1. hexagonal Th3Ni13B2 [P6/mmm]: r²SCAN magnetic moment per atom 0.00 Bohr magnetons per atom